Calculated properties

We ran r2SCAN with HSE06 band edges on a vanadium-for-Mg substitution in trigonal ordered Mg$_{0.125}$Cd$_{0.875}$O in P3m1, No. 156 (at the defect's most favorable μ limit) (remark: further charges may be stable; Its formation energy is below zero at every Fermi level, so either the crystal takes up this defect in bulk, or a competing phase that would limit it isn't listed) and found that its formation energy with Fermi level in mid gap is -3.37 eV.

When tetragonal Sr$_6$ZnIn in I4/mmm, No. 139 is calculated with r2SCAN meta-GGA, the resistivity times mean free path along worst axis is 57.9 ×10⁻¹⁶ Ω m².

We ran r2SCAN+SOC on MnRhAu2 in I-4m2 and found that its magnetic anisotropy constant is -0.59 MJ/m³ and its magnetic anisotropy energy is -0.23 meV per magnetic atom.

When UY3Tl3Se8 in R-3m is calculated with r2SCAN+rVV10, the nearest neighbours (U–Se) is 2.85 Å, the nearest neighbours (Y–Se) is 2.87 Å and the nearest neighbours (Tl–Se) is 3.29 Å.

We ran r2SCAN+SOC on holes in 3R-Ta2CS2 in R-3m (remark: The undoped crystal's own electrons and holes change the coefficient by 10 μV/K or more up to 10²¹ per cm³ at 300 K, up to 10²¹ at 600 K and up to 10²¹ at 900 K, and the second set's often at heavier doping and lower temperature too. Those values, of which some even have their sign reversed, hang on the overlap, and on giving electrons and holes the same relaxation time. r2SCAN can close a real gap) and found that its Seebeck coefficient at 600 K (doping 1e+19 per cm³) is -17 μV/K.

We ran r2SCAN with HSE06 band edges on F on O's site in Ba3Nb2O2(PO4)4 in P-1 (site 2i at 0.23 0.57 0.6, in the growth that favours it most) (remark: further charges may be stable) and found that its formation energy with Fermi level at valence band top (charge 0) is 0.59 eV.

When tetragonal Fe$_2$NiGa in P4/mmm, No. 123 is calculated with r2SCAN+SOC, the magnetic anisotropy constant is 0.57 MJ/m³, the magnetic anisotropy energy is 0.085 meV per magnetic atom, the magnetic anisotropy field is 1.1 T, the magnetic hardness parameter is 0.62 and the bound on the energy product is 374 kJ/m³.

We ran r2SCAN meta-GGA on tetragonal CaAuGa$_5$ in P4/mmm, No. 123 and found that its quadrupole coupling size (Au) is 33.2 MHz and its highest NQR line (Au) is 16.6 MHz.